Hf2CN (#166) by PBE -> density of states within about 0.2 eV of the Fermi level 0.220 states/eV per atom, mean Fermi velocity 9.198 10⁵ m/s
hafnium niobium germanide (HfNbGe2) (#123) by PET-MAD-S 1.6 (machine-learned potential) -> elastic constant C44 19.64 GPa, Poisson's ratio (Hill average) 0.330, longitudinal speed of sound in a polycrystal 4.819 km/s, transverse speed of sound in a polycrystal 2.429 km/s, elastic Debye temperature 305.0 K